First-principles data

[PBEsol+DMFT] Cr₃GaC₂ (P6₃/mmc, No. 194): computed band gap = 0.0 eV
[DFT (r2SCAN)] ordered In₀.₅Ga₀.₅P₀.₇₅Sb₀.₂₅ (Cm, No. 8), +3% biaxial strain in the (010) plane: computed band gap = 0.0 eV
[HSE06+D3(BJ)] Sn₃TiS₄Se₄ (P2/m, No. 10): computed band gap = 0.6 eV
[DFT (r2SCAN)] elemental iodine (I) (I4/mmm, No. 139): computed band gap = 0.0 eV [lab value: I (Cmce): band gap = 1.25 eV (bulk crystalline iodine)]